Q: What does DFT (PBEsol) give for KCu₃S₂ [#164] (remark: without LO-TO splitting)?
A: The ω_max(Γ) is 438 1/cm.